Calculations on Ge-doped tetragonal Hf0.5Zr0.5O2 (P42/nmc) with 6.25% of the cation sites substituted (clamped to the polar phase's (001) plane at +2% biaxial strain, in its own lowest orientation, one quasi-random Hf15Zr15Ge2O64 cell) with r2SCAN+rVV10 (remark: this method missed its lab check; the tetragonal cell is distorted, and is tetragonal only on average) yield an energy relative to the polar orthorhombic Pca2_1 film of -6.7 meV per formula unit.
With HSE06 on r2SCAN+rVV10 geometries, we obtain for m-HfO2 (P21/c) (clamped to the polar phase's (101) plane at 0% biaxial strain, in its own lowest orientation) (remark: not checked against measurements; the monoclinic phase is strongly distorted) an energy relative to the polar orthorhombic Pca2_1 film of 25.4 meV per formula unit.
Calculations on ZrO2 + 3.12 at.% Sr (cation basis), orthorhombic Pbca, antipolar, with 1.56% of O sites empty to balance the dopant charge (clamped to the polar phase's (001) plane at +2% biaxial strain, in its own lowest orientation, one quasi-random Zr31SrO63 cell) with HSE06 on r2SCAN+rVV10 geometries (remark: not checked against measurements) yield an energy relative to the polar orthorhombic Pca2_1 film of -16.7 meV per formula unit.
Calculations on polar orthorhombic (Pca21) Hf0.5Zr0.5O2 with Si on 6.25% of the cation sites (clamped to the polar phase's (111) plane at 0% biaxial strain, in its own lowest orientation, one quasi-random Hf15Zr15Si2O64 cell) with r2SCAN+rVV10 (remark: not checked against measurements) yield an energy relative to the polar orthorhombic Pca2_1 film of 0.0 meV per formula unit.
With PBEsol, we obtain for tetragonal P42/nmc ZrO2 with Al substituting 6.25% of the cation sites and charge-compensating vacancies on 1.56% of the O sites (clamped to the polar phase's (111) plane at +2% biaxial strain, in its own lowest orientation, one quasi-random Zr30Al2O63 cell) (remark: the same calculation in r2SCAN+rVV10 missed its lab check; the polar phase is strongly distorted; the tetragonal cell is distorted, and is tetragonal only on average) an energy relative to the polar orthorhombic Pca2_1 film of 1.6 meV per formula unit.
With LDA, we obtain for P21/c HfO2 with 6.25% of the cations replaced by Ti (clamped to the polar phase's (111) plane at +1% biaxial strain, in its own lowest orientation, one quasi-random Hf30Ti2O64 cell) (remark: not checked against measurements; the monoclinic phase is strongly distorted) an energy relative to the polar orthorhombic Pca2_1 film of 56.7 meV per formula unit.
With r2SCAN+rVV10, we obtain for HfO2 + 3.12 at.% Sr (cation basis), orthorhombic Pbca, antipolar, with 1.56% of O sites empty to balance the dopant charge (clamped to the polar phase's (111) plane at +1% biaxial strain, in its own lowest orientation, one quasi-random Hf31SrO63 cell) (remark: not checked against measurements) an energy relative to the polar orthorhombic Pca2_1 film of -14.2 meV per formula unit.
Calculations on monoclinic P21/c Hf0.5Zr0.5O2 with 6.25% cation-site Al doping and 1.56% of O sites vacant for charge compensation (clamped to the polar phase's (111) plane at +2% biaxial strain, in its own lowest orientation, one quasi-random Hf15Zr15Al2O63 cell) with HSE06 on r2SCAN+rVV10 geometries (remark: not checked against measurements) yield an energy relative to the polar orthorhombic Pca2_1 film of 11.5 meV per formula unit.
Calculations on O-deficient monoclinic Hf0.5Zr0.5O2 (P21/c) with 1.56% of O sites vacant and uncompensated (clamped to the polar phase's (001) plane at -2% biaxial strain, in its own lowest orientation, one quasi-random Hf16Zr16O63 cell) with LDA (remark: not checked against measurements) yield an energy relative to the polar orthorhombic Pca2_1 film of -28.1 meV per formula unit.
With PBEsol, we obtain for polar orthorhombic (Pca21) ZrO2 with Ti on 6.25% of the cation sites (clamped to the polar phase's (001) plane at -3% biaxial strain, in its own lowest orientation, one quasi-random Zr30Ti2O64 cell) (remark: not checked against measurements) an energy relative to the polar orthorhombic Pca2_1 film of -57.3 meV per formula unit.
With LDA, we obtain for Hf0.5Zr0.5O2 (T phase, P42/nmc symmetry) (clamped to the polar phase's (001) plane at -1% biaxial strain, in its own lowest orientation, one quasi-random Hf16Zr16O64 cell) (remark: the same calculation in r2SCAN+rVV10 missed its lab check) an energy relative to the polar orthorhombic Pca2_1 film of 39.3 meV per formula unit.
Calculations on monoclinic P21/c HfO2 with 3.12% cation-site Ba doping and 1.56% of O sites vacant for charge compensation (clamped to the polar phase's (001) plane at +2% biaxial strain, in its own lowest orientation, one quasi-random Hf31BaO63 cell) with PBEsol (remark: not checked against measurements) yield an energy relative to the polar orthorhombic Pca2_1 film of -69.7 meV per formula unit.
Calculations on tetragonal P42/nmc ZrO2 with Ba substituting 3.12% of the cation sites and charge-compensating vacancies on 1.56% of the O sites (clamped to the polar phase's (111) plane at +3% biaxial strain, in its own lowest orientation, one quasi-random Zr31BaO63 cell) with HSE06 on r2SCAN+rVV10 geometries (remark: the same calculation in r2SCAN+rVV10 missed its lab check; the tetragonal cell is distorted, and is tetragonal only on average) yield an energy relative to the polar orthorhombic Pca2_1 film of 4.0 meV per formula unit.
Calculations on tetragonal (P42/nmc) Hf0.5Zr0.5O2 with Ga on 6.25% of the cation sites and compensating vacancies on 1.56% of the O sites (clamped to the polar phase's (111) plane at 0% biaxial strain, in its own lowest orientation, one quasi-random Hf15Zr15Ga2O63 cell) with r2SCAN+rVV10 (remark: this method missed its lab check; the tetragonal cell is distorted, and is tetragonal only on average) yield an energy relative to the polar orthorhombic Pca2_1 film of 13.7 meV per formula unit.
With r2SCAN+rVV10, we obtain for monoclinic P21/c Hf0.5Zr0.5O2 with 6.25% cation-site Sc doping and 1.56% of O sites vacant for charge compensation (clamped to the polar phase's (001) plane at 0% biaxial strain, in its own lowest orientation, one quasi-random Hf15Zr15Sc2O63 cell) (remark: not checked against measurements) an energy relative to the polar orthorhombic Pca2_1 film of -32.9 meV per formula unit.
With PBEsol, we obtain for P21/c Hf0.5Zr0.5O2 with 6.25% of the cations replaced by Ti (clamped to the polar phase's (001) plane at +3% biaxial strain, in its own lowest orientation, one quasi-random Hf15Zr15Ti2O64 cell) (remark: not checked against measurements) an energy relative to the polar orthorhombic Pca2_1 film of -114.2 meV per formula unit.
Calculations on monoclinic P21/c ZrO2 with 3.12% cation-site Mg doping and 1.56% of O sites vacant for charge compensation (clamped to the polar phase's (111) plane at +3% biaxial strain, in its own lowest orientation, one quasi-random Zr31MgO63 cell) with LDA (remark: not checked against measurements; the polar phase is strongly distorted) yield an energy relative to the polar orthorhombic Pca2_1 film of -42.9 meV per formula unit.
Calculations on monoclinic P21/c HfO2 with 3.12% cation-site Ca doping and 1.56% of O sites vacant for charge compensation (clamped to the polar phase's (001) plane at -3% biaxial strain, in its own lowest orientation, one quasi-random Hf31CaO63 cell) with HSE06 on r2SCAN+rVV10 geometries (remark: not checked against measurements) yield an energy relative to the polar orthorhombic Pca2_1 film of -47.7 meV per formula unit.
Calculations on Pca2₁ Hf0.5Zr0.5O2 with 6.25% Y on cation sites, compensated by vacancies on 1.56% of O sites (clamped to the polar phase's (001) plane at -2% biaxial strain, in its own lowest orientation, one quasi-random Hf15Zr15Y2O63 cell) with HSE06 on r2SCAN+rVV10 geometries (remark: not checked against measurements) yield an energy relative to the polar orthorhombic Pca2_1 film of -27.4 meV per formula unit.
Calculations on monoclinic P21/c HfO2 with 6.25% cation-site Al doping and 1.56% of O sites vacant for charge compensation (clamped to the polar phase's (001) plane at -2% biaxial strain, in its own lowest orientation, one quasi-random Hf30Al2O63 cell) with r2SCAN+rVV10 (remark: not checked against measurements) yield an energy relative to the polar orthorhombic Pca2_1 film of -32.2 meV per formula unit.
Calculations on non-polar orthorhombic HfO2 (space group Pbcn) doped with 6.25 cat.% Ce (clamped to the polar phase's (001) plane at -1% biaxial strain, in its own lowest orientation, one quasi-random Hf30Ce2O64 cell) with HSE06 on r2SCAN+rVV10 geometries (remark: not checked against measurements) yield an energy relative to the polar orthorhombic Pca2_1 film of -13.3 meV per formula unit.
With PBEsol, we obtain for non-polar orthorhombic Hf0.5Zr0.5O2 (space group Pbcn) doped with 6.25 cat.% Ce (clamped to the polar phase's (111) plane at +2% biaxial strain, in its own lowest orientation, one quasi-random Hf15Zr15Ce2O64 cell) (remark: not checked against measurements) an energy relative to the polar orthorhombic Pca2_1 film of 59.2 meV per formula unit.
Calculations on tetragonal (P42/nmc) HfO2 with Mg on 3.12% of the cation sites and compensating vacancies on 1.56% of the O sites (clamped to the polar phase's (111) plane at -1% biaxial strain, in its own lowest orientation, one quasi-random Hf31MgO63 cell) with PBEsol (remark: the same calculation in r2SCAN+rVV10 missed its lab check; the tetragonal cell is distorted, and is tetragonal only on average) yield an energy relative to the polar orthorhombic Pca2_1 film of 45.1 meV per formula unit.
With r2SCAN+rVV10, we obtain for tetragonal P42/nmc ZrO2 with Y substituting 6.25% of the cation sites and charge-compensating vacancies on 1.56% of the O sites (clamped to the polar phase's (001) plane at -1% biaxial strain, in its own lowest orientation, one quasi-random Zr30Y2O63 cell) (remark: this method missed its lab check) an energy relative to the polar orthorhombic Pca2_1 film of -2.2 meV per formula unit.